Q: What does DFT (PBE) give for a neutral As<sub>Sb</sub> center in SbAs<sub>4</sub> (C2/m) (30-site supercell)?
A: The average outward breathing displacement of the defect's nearest neighbours is -0.070 angstrom and the max. displacement of host atoms is 0.141 angstrom.

Task: estimate the DFT (PBE) result for a neutral V<sub>N</sub> center (site 1 of 4) in ordered Ge<sub>1.5</sub>Si<sub>1.5</sub>N<sub>4</sub> (Imm2) (28-site supercell).
Answer: average outward breathing displacement of the defect's nearest neighbours 0.011 angstrom and max. displacement of host atoms 0.165 angstrom

Q: What does DFT (PBE) give for a neutral Al<sub>In</sub> center (site 1 of 2) in ordered In<sub>0.75</sub>Al<sub>0.25</sub>As (Pmm2) (32-site supercell)?
A: The average outward breathing displacement of the defect's nearest neighbours is -0.144 angstrom and the max. displacement of host atoms is 0.146 angstrom.

Q: What does DFT (PBEsol) give for a neutral V<sub>N</sub> center (site 1 of 8) in GeSi<sub>2</sub>N<sub>4</sub> (Pm) (28-site supercell)?
A: The average outward breathing displacement of the defect's nearest neighbours is -0.104 angstrom and the max. displacement of host atoms is 0.293 angstrom.